Q: What does r²SCAN+rVV10 give for tetragonal K2Yb5Si12 [No. 115]?
A: The enthalpy of formation is -0.46 eV/atom.